Simulation summary

The (11-20) surface of Zr3TiAs4 [P3m1] (7.5 Å film) was studied in DFT (LDA), where its work function equals 4.4 eV.
Within PBEsol+DMFT, a neutral Cs vacancy in Cs2TlTiCl6 [R-3] (30-atom cell) is found to have a largest persistent d-electron local moment in the paramagnet of 1.988 μB and a largest instantaneous d-electron local moment of 2.207 μB.
The (10-10) surface of La2Zn3Al6 [P-62m] (20.1 Å film) was studied in mBEEF (remark: doubtful: it includes the strain energy of another functional's geometry), where its surface energy equals 1.3 J/m2.
A thin film exposing the (001) face of HfIn2O5 (~11 Å thick, indexed on the ordered crystal's axes, outermost In replaced by Ga) was studied in rev-vdW-DF2, where its electron affinity equals 4.9 eV.
The (10-10) face of GaTi2C MAX phase (7.9 Å thick film) was studied in DFT-r2SCAN, where its average nearest-neighbour interatomic distance equals 2.231 Å, its geometric slab thickness excluding atomic radii equals 6.790 Å and its shortest nearest-neighbor distance equals 2.036 Å.
Within DFT-r2SCAN, the (010) face of orthorhombic ordered W0.5Mo0.5 [#38] (8.9 Å thick film) is found to have an average nearest-neighbour interatomic distance of 2.660 Å, a geometric slab thickness excluding atomic radii of 6.584 Å and a shortest nearest-neighbor distance of 2.649 Å.
Within DFT-r2SCAN, Ni substituting for Co in Heusler AlCo2Ti [#225] (substitution level 1/16) (remark: doubtful: it includes the strain energy of another functional's geometry) is found to have a substitution energy E_sub of -0.2 eV.
Within DFT-HSE06, monoclinic CuCsAs [#12] is found to have a calculated VBM–CBM gap of 0.0 eV.
As substituting for Te (site 2 of 4) in monoclinic Ge7SSe2Te4 [#8] (substitution level 1/12) was studied in DFT-HSE06 (remark: doubtful: it includes the strain energy of another functional's geometry), where its substitution energy E_sub equals 0.7 eV.
orthorhombic Ag3Pd5 [#69] was studied in EAM (force field), where its mean atomic volume equals 15 Å³/atom.
Ni substituting for Co in tetragonal PdCo2Sc3 [#123] (substitution level 1/8) was studied in DFT-r2SCAN, where its length of lattice vector a equals 3.199 Å, its unit cell dimension c equals 9.603 Å, its mean distance between the dopant and its 8 nearest neighbours equals 2.753 Å and its volumetric strain based on volume per atom equals 0.311 %.
Si substituting for Sn in triclinic SnGe6 [#2] (substitution level 1/4) was studied in DFT-r2SCAN, where its calculated gap between the highest occupied and lowest unoccupied levels equals 0.053 eV.
Within DFT-PBEsol, trigonal Hg4Cd2S5Te [#143] is found to have a mean atomic volume of 27 Å³/atom.
monoclinic RhNb [#10] was studied in GAM, where its density of states within about 0.4 eV of the Fermi energy equals 1.016 states/eV per atom.
A neutral Sb-on-As antisite defect in monoclinic Sb3AsTe3 [#12] (42-atom simulation cell) was studied in rev-vdW-DF2, where its density of states within about 0.4 eV of the Fermi energy equals 0.182 states/eV per atom.
tetragonal AlAgNiTi3 [#139] was studied in r²SCAN+rVV10, where its calculated VBM–CBM gap equals 0.0 eV.
Si substituting for Mg in MgVO3 [Cmcm] (1 in 6) was studied in DD-PBE0 (remark: doubtful), where its calculated maximum bandgap in the neighbourhood of the Fermi energy equals 1.698 eV.
The (11-20) face of rhombohedral AlCdAsSe [#160] (6.2 Å thick film) was studied in DFT-PBEsol, where its electron affinity equals 4.4 eV.
Within HSEsol, orthorhombic OsMn4Ge [#65] is found to have a net magnetization of 2.5 μB/atom.
Within DFT-r2SCAN, the (100) surface of Pd2PtSn2 [Cmc21] (4.3 Å film) is found to have a work function of 4.6 eV.
Within DFT-PBEsol, the (101) surface of Ti2Ni [I4/mcm] (13.2 Å film) is found to have a surface energy of 2.2 J/m2.
The (101) face of tetragonal Cs2TeI4 [#139] (6.4 Å thick film) was studied in r²SCAN+D3(BJ)-ATM, where its calculated VBM–CBM gap equals 2.0 eV.
The (101) face of tetragonal NiMo4Ta5 [#123] (9.4 Å thick film) was studied in DFT-HSE06 (remark: doubtful: it includes the strain energy of another functional's geometry), where its surface energy equals 3.3 J/m2.
Within DFT-r2SCAN, tetragonal Ni2RhScB [#123] is found to have a density of states within about 0.4 eV of the Fermi energy of 0.598 states/eV per atom.